low-density a-InGaZnO4 (ρ = 5.53 g/cm³), O atom (bonded to 1 In and 2 Ga; 3.69 Å from the defect) at an O vacancy (charge +2; the missing O was bonded to 2 In and 1 Zn; nearest metals In at 2.2 Å, In at 2.4 Å, Zn at 2.6 Å, Zn at 3.7 Å and Zn at 3.7 Å)
functional: r2SCAN
remark: not checked against measurements; a learned potential made the glass; without the cell's charged background, about 0.2 eV higher per unit of positive charge; with the core hole its sign may differ
O 1s binding energy shift in the initial-state approximation, relative to the O mean in the pristine film: -0.16 eV
initial-state O 1s core-level binding energy shift relative to the same atom in the defect-free structure: -0.08 eV